LDA gives MoWNb (Fmm2, no. 42) a cell volume per atom of 16 Å³ per atom. rev-vdW-DF2 predicts that GeC<sub>5</sub> (11-20) (P3m1, no. 156) (8.3 Å film) has an ionization potential (IP) of 5.1 eV. LDA gives CuNi (001) (C2/m, no. 12) (4.2 Å film) a surface energy of 2.4 J m⁻². PET-OMat-S (machine-learned potential) predicts that As substituting for Se in a sheet of GaSe (1 in 18) has an energy of substitution of 1.2 eV. PBE predicts that AlCuCo (110) (F-43m, no. 216) (3.9 Å film) has a work function Φ of 4.3 eV. EAM (force field) gives CoFe (11-20) (P-6m2, no. 187) (7.3 Å film) a surface energy of 2.0 J m⁻². PBE gives TaSiC<sub>2</sub> (10-10) (P6<sub>3</sub>mc, no. 186) (11.1 Å film) an average DOS within approximately ±0.2 eV of the Fermi level of 0.288 states/eV per atom. PBE+D3(BJ) predicts that MoWS<sub>2</sub>Se<sub>2</sub> (Cm, no. 8) has a hole eff. mass (directional harmonic avg.) of 0.764 mₑ.